{"formula": "monoclinic hafnia", "sg": "No. 14", "case": "zirconium-zirconium pair (Zr_Hf–Zr_Hf), spin magnetic moments of 0 and 1 μB in charge states 0 and -1, respectively", "xc": "hybrid DFT (HSE06)", "remark": "from an extrapolated curve; such barriers missed their lab check, and real ones can be far lower", "classical thermal barrier for electron capture from the 1D configuration-coordinate model, starting charge state 0 [eV]": 0.10, "E_b (Marcus), electron capture, q = 0 [eV]": 0.11}